When Y8PdTe4Se3 in R-3m is calculated with r²SCAN+rVV10, the states at the Fermi level is 0.41 per eV per atom.